crystal & system & method & remark & electronic energy of the singlet transition state relative to the separated reactants [kJ mol⁻¹] \\
\hline
the gas-phase ligand exchange Sc(acac)3 + AlH3 → ScH(acac)2 + AlH2(acac) & acac: acetylacetonate & PW6B95-D3(BJ) on a saddle from the learned potential OrbMol-v2 & not checked against measurements; DFT didn't confirm this saddle & -48.3 \\